Simulation summary

1. 2D In$_{2}$Se$_{3}$ (monolayer, structure type α-In$_{2}$Se$_{3}$), at -2% biaxial strain, in a form that is polar, but stacked as AbBaC, on the polar form's lattice: r²SCAN+rVV10 (remark: not checked against measurements) relative energy (polar phase set to zero) 10.10 meV per 5-atom cell
2. single layer of Ga$_{2}$S$_{3}$ adopting an α-In$_{2}$Se$_{3}$-type lattice, at +4% biaxial strain, in a form that is polar, but stacked as AbBaC, on the polar form's lattice: PBEsol (remark: not checked against measurements) relative energy (polar phase set to zero) 3.44 meV per 5-atom cell
3. single layer of In$_{2}$S$_{3}$ adopting an α-In$_{2}$Se$_{3}$-type lattice, at +1% biaxial strain, in a form with sixfold metals and the middle anion moved along a lattice vector, on the polar form's lattice: r²SCAN+rVV10 (remark: not checked against measurements) relative energy (polar phase set to zero) 3.55 meV per 5-atom cell
4. an α-In2Se3-type monolayer of Ga2Se3, at -4% biaxial strain, in a form with sixfold metals and the middle anion moved along a lattice vector, on the polar form's lattice: LDA (remark: not checked against measurements; the gap closes away from the polar form, so it's sensitive to the k-mesh) relative energy (polar phase set to zero) 35.55 meV per 5-atom cell